First-principles data

compound  symmetry  case  theory  result
orthorhombic titanium monosilicide  Cmmm, #65  -  DFT-PBEsol  DOS near EF (about ±0.2 eV) 0.566 states/eV per atom; average vF 4.460 10⁵ m/s
Zr3Ag  Pm-3m  -0.5% biaxial strain in the (001) plane  DFT-PBEsol  DOS near EF (about ±0.2 eV) 1.296 states/eV per atom; average vF 2.865 10⁵ m/s; total energy per atom referenced to zero strain 0.377 meV/atom; mean in-plane stress (negative in compression) -0.531 GPa